Simulation summary

beta′-TiNi2Al by r²SCAN+rVV10 -> electronic density of states near the Fermi level (within about 0.4 eV) 0.735 states/eV per atom